DFT results

With r²SCAN molecular dynamics, we obtain for the recoil ejection of HfCl from the surface of Cl-substituted a-HfO2 that started with 6.7 OH per nm², with 6.7 Cl per nm² replacing OH (one trajectory at a recoil energy of 15.38 eV, collective outward-normal kick to HfCl including bridging ligands, 3 Hf-O, 3 Hf-Cl and 1 Cl-Hf surface bonds, Hf 3.66 Å below the highest atom, 1.19 nm² cell, 0 K) (remark: may be off, as the trajectory didn't conserve energy well; a learned potential made the glass) an angle of its flight from the normal (as the HfCl4 comes clear) of 15 degrees, a kinetic energy of its lateral motion (as the HfCl4 comes clear) of 0.07 eV, a kinetic energy of its rotation and vibration (as the HfCl4 comes clear) of 2.00 eV, a kinetic energy of the slab (as the HfCl4 comes clear) of 3.77 eV and a largest displacement in the slab (as the HfCl4 comes clear) of 4.15 Å.